Simulation summary

[PBEsol on HSE06 geometries] monoclinic zirconia (space group P2₁/c), Bi incorporated on the Zr sublattice (BiZr), charge 0, spin 1/2, about C1 symmetry, nucleus: O with 2 Zr at 2.05 to 2.14 Å and 1 Bi at 2.13 Å, 2.13 Å from the atom with the most spin (remark: this charge is never the stable one): ¹⁷O isotropic hyperfine coupling constant = -34.9 MHz, anisotropic part b of the ¹⁷O hyperfine interaction (A∥ = a_iso + 2b) = -15.6 MHz, ¹⁷O quadrupolar coupling constant C_Q = -3.80 MHz, Voronoi atomic spin population ρ = 0.099 electrons
[PBEsol on HSE06 geometries] hafnium silicate (HfSiO₄) (space group I4₁/amd), pair made of P incorporated on the Si sublattice and F incorporated on the O sublattice (PSi–FO), charge +1, spin 1/2, about Cs symmetry, nucleus: O with 1 P at 1.54 Å and 2 Hf at 2.20 to 2.41 Å, 1.54 Å from the atom with the most spin, mean of 2 alike (remark: this charge is never the stable one): ¹⁷O isotropic hyperfine coupling constant = -34.0 MHz, anisotropic part b of the ¹⁷O hyperfine interaction (A∥ = a_iso + 2b) = -15.2 MHz, ¹⁷O quadrupolar coupling constant C_Q = -4.88 MHz, Voronoi atomic spin population ρ = 0.089 electrons
[DD-PBE0 on HSE06 geometries] ordered Hf₀.₅Zr₀.₅O₂ (space group Pc), Y incorporated on the Zr sublattice (YZr), polar orthorhombic phase, Hf and Zr in alternate (001) planes, charge 0, spin 1/2, about C1 symmetry, nucleus: O with 2 Hf at 2.08 to 2.12 Å and 1 Zr at 2.21 Å, 2.71 Å from the atom with the most spin (remark: a lower, rearranged state exists): ¹⁷O isotropic hyperfine coupling constant = -7.51 MHz, anisotropic part b of the ¹⁷O hyperfine interaction (A∥ = a_iso + 2b) = -9.40 MHz, ¹⁷O quadrupolar coupling constant C_Q = 0.83 MHz, Voronoi atomic spin population ρ = 0.054 electrons
[PBEsol on HSE06 geometries] zinc oxide (ZnO), pair made of N incorporated on the O sublattice and In incorporated on the Zn sublattice (NO–InZn), charge +1, spin 1/2, about C1 symmetry, nucleus: O with 4 Zn at 1.97 to 1.99 Å, 3.12 Å from the atom with the most spin: ¹⁷O isotropic hyperfine coupling constant = -7.58 MHz, anisotropic part b of the ¹⁷O hyperfine interaction (A∥ = a_iso + 2b) = -9.17 MHz, ¹⁷O quadrupolar coupling constant C_Q = -0.63 MHz, Voronoi atomic spin population ρ = 0.056 electrons
[PBEsol on HSE06 geometries] bixbyite In2O3 (space group Ia-3), vanadium (V, which isn't a vacancy) on In's site, charge 0, spin 1, on the In site with 6 O at a mean 2.19 Å, about C2 symmetry, nucleus: O with 1 V at 2.07 Å and 3 In at 2.17 to 2.25 Å, 2.07 Å from the atom with the most spin, mean of 2 alike: ¹⁷O isotropic hyperfine coupling constant = -2.41 MHz, anisotropic part b of the ¹⁷O hyperfine interaction (A∥ = a_iso + 2b) = 1.48 MHz, ¹⁷O quadrupolar coupling constant C_Q = 2.10 MHz, Voronoi atomic spin population ρ = 0.003 electrons
[DD-PBE0 on HSE06 geometries] alpha-quartz germanium dioxide, pair made of a missing O atom and F incorporated on the O sublattice (VO–FO), charge 0, spin 1/2, about C1 symmetry, nucleus: O with 2 Ge at 1.73 to 1.78 Å, 1.78 Å from the atom with the most spin, the higher in isotropic coupling's size of 2 such (remark: this charge is never the stable one): ¹⁷O isotropic hyperfine coupling constant = -59.6 MHz, anisotropic part b of the ¹⁷O hyperfine interaction (A∥ = a_iso + 2b) = -12.1 MHz, ¹⁷O quadrupolar coupling constant C_Q = -7.22 MHz, Voronoi atomic spin population ρ = 0.072 electrons
[hybrid DFT (HSE06)] monoclinic HfO2 (space group P21/c), Ba on Hf's site next to W on Hf's site, charge +1, spin 1/2, about C1 symmetry, nucleus: O with 3 Hf at 2.05 to 2.12 Å, 2.65 Å from the atom with the most spin (remark: a lower, rearranged state exists): ¹⁷O isotropic hyperfine coupling constant = -6.52 MHz, anisotropic part b of the ¹⁷O hyperfine interaction (A∥ = a_iso + 2b) = -4.21 MHz, ¹⁷O quadrupolar coupling constant C_Q = -0.72 MHz, asymmetry parameter η = 0.60, Voronoi atomic spin population ρ = 0.023 electrons, l = 0 projected spin population in the atom's PAW sphere = 0.001 electrons
[r2SCAN on HSE06 geometries] alpha-alumina (space group R3̄c), Ca incorporated on the Al sublattice (CaAl), charge 0, spin 1/2, about C1 symmetry, nucleus: O with 4 Al at 1.84 to 1.98 Å, 4.92 Å from the atom with the most spin (remark: in a test radical the isotropic part was over 25% off the all-electron value): ¹⁷O isotropic hyperfine coupling constant = -4.33 MHz, anisotropic part b of the ¹⁷O hyperfine interaction (A∥ = a_iso + 2b) = -4.74 MHz
[PBEsol on HSE06 geometries] monoclinic gallium oxide, pair made of Li incorporated on the Ga sublattice and Ca incorporated on the Ga sublattice (LiGa–CaGa), charge 0, spin 1/2, on the Ga site with 4 O at a mean 1.84 Å and the Ga site with 6 O at a mean 2.00 Å, about C1 symmetry, nucleus: O with 3 Ga at 1.84 to 1.94 Å, 2.57 Å from the atom with the most spin: ¹⁷O isotropic hyperfine coupling constant = -4.93 MHz, anisotropic part b of the ¹⁷O hyperfine interaction (A∥ = a_iso + 2b) = -3.33 MHz, ¹⁷O quadrupolar coupling constant C_Q = 6.91 MHz, Voronoi atomic spin population ρ = 0.019 electrons
[PBEsol on HSE06 geometries] zircon (ZrSiO₄), pair made of P incorporated on the Si sublattice and F incorporated on the O sublattice (PSi–FO), charge -1, spin 1/2, about C1 symmetry, nucleus: O with 1 Si at 1.62 Å and 2 Zr at 2.21 to 2.24 Å, 5.65 Å from the atom with the most spin (remark: this charge is never the stable one): ¹⁷O isotropic hyperfine coupling constant = -6.92 MHz, anisotropic part b of the ¹⁷O hyperfine interaction (A∥ = a_iso + 2b) = -0.62 MHz, Voronoi atomic spin population ρ = 0.010 electrons
[PBEsol on HSE06 geometries] alpha-quartz silica, pair made of S incorporated on the O sublattice and C incorporated on the O sublattice (SO–CO), charge +1, spin 1/2, about C1 symmetry, nucleus: O with 2 Si at 1.61 to 1.62 Å, 2.69 Å from the atom with the most spin: ¹⁷O isotropic hyperfine coupling constant = -3.82 MHz, anisotropic part b of the ¹⁷O hyperfine interaction (A∥ = a_iso + 2b) = -5.32 MHz, ¹⁷O quadrupolar coupling constant C_Q = -4.71 MHz, Voronoi atomic spin population ρ = 0.031 electrons
[DD-PBE0 on HSE06 geometries] cassiterite (tin dioxide), Tc incorporated on the Sn sublattice (TcSn), charge 0, spin 3/2, about D2h symmetry, nucleus: O with 3 Sn at 2.06 Å, 4.26 Å from the atom with the most spin, mean of 8 alike: ¹⁷O isotropic hyperfine coupling constant = -0.56 MHz, anisotropic part b of the ¹⁷O hyperfine interaction (A∥ = a_iso + 2b) = -0.21 MHz, ¹⁷O quadrupolar coupling constant C_Q = 6.65 MHz, Voronoi atomic spin population ρ = 0.002 electrons
[hybrid DFT (HSE06)] magnesium oxide (MgO), pair made of N incorporated on the O sublattice and N incorporated on the O sublattice (NO–NO), charge +3, spin 1/2, about C2v symmetry, nucleus: O with 6 Mg at 2.09 to 2.12 Å, 2.83 Å from the atom with the most spin: ¹⁷O isotropic hyperfine coupling constant = 0.71 MHz, anisotropic part b of the ¹⁷O hyperfine interaction (A∥ = a_iso + 2b) = 0.11 MHz, ¹⁷O quadrupolar coupling constant C_Q = -0.42 MHz, asymmetry parameter η = 0.14, Voronoi atomic spin population ρ = -0.001 electrons, p contribution to the site's PAW-sphere spin magnetisation = -0.001 electrons
[DD-PBE0 on HSE06 geometries] anatase titanium dioxide (space group I4₁/amd), pair made of an interstitial H atom and Al incorporated on the Ti sublattice (Hᵢ–Al_Ti), charge +1, spin 1/2, about Cs symmetry, nucleus: O with 1 Al at 1.92 Å and 2 Ti at 1.92 to 1.97 Å, 2.63 Å from the atom with the most spin, mean of 2 alike (remark: a lower, rearranged state exists): ¹⁷O isotropic hyperfine coupling constant = -9.78 MHz, anisotropic part b of the ¹⁷O hyperfine interaction (A∥ = a_iso + 2b) = -7.63 MHz, ¹⁷O quadrupolar coupling constant C_Q = -1.58 MHz, Voronoi atomic spin population ρ = 0.044 electrons
[PBEsol on HSE06 geometries] tetragonal strontium titanate, Ru incorporated on the Ti sublattice (RuTi), charge 0, spin 1, about C1 symmetry, nucleus: O with 1 Ru at 1.94 Å, 1 Ti at 1.99 Å and 2 Sr at 2.68 to 2.69 Å, 1.94 Å from the atom with the most spin (remark: some of the distortion may be the host's own): ¹⁷O isotropic hyperfine coupling constant = -0.82 MHz, anisotropic part b of the ¹⁷O hyperfine interaction (A∥ = a_iso + 2b) = 5.97 MHz, ¹⁷O quadrupolar coupling constant C_Q = -2.76 MHz, Voronoi atomic spin population ρ = 0.164 electrons
[hybrid DFT (HSE06)] hexagonal La2O3 (space group P-3m1), Sb on La's site, charge +1, spin 1/2, about C3v symmetry, nucleus: O with 1 Sb at 1.99 Å and 3 La at 2.44 to 2.45 Å, 1.99 Å from the atom with the most spin (remark: this charge is never the stable one): ¹⁷O isotropic hyperfine coupling constant = 5.18 MHz, anisotropic part b of the ¹⁷O hyperfine interaction (A∥ = a_iso + 2b) = 0.24 MHz, ¹⁷O quadrupolar coupling constant C_Q = -4.16 MHz, asymmetry parameter η = 0.00, Voronoi atomic spin population ρ = -0.007 electrons, l = 0 projected spin population in the atom's PAW sphere = -0.001 electrons